{"formula": "Al3As4Ga", "sg": "P-43m, cubic", "case": "+1.5% biaxial strain in the (001) plane", "xc": "DFT-r2SCAN", "volumetric mass density [g/cm^3]": 4.030, "nearest-neighbor distance averaged over all atoms [angstrom]": 2.469, "shortest Ga–neighbor distance in the first coordination shell [angstrom]": 2.476, "maximum first-shell Ga–neighbour separation r_max [angstrom]": 2.476, "εzz (z normal to the (001) plane) [%]": -1.419}
{"formula": "lanthanum indium oxide", "sg": "P63/mmc, hexagonal", "case": "at 16 GPa", "xc": "DFT-PBEsol", "frequency of the lowest Γ-point optical mode (negative values denote imaginary frequencies) [cm-1]": 66.44}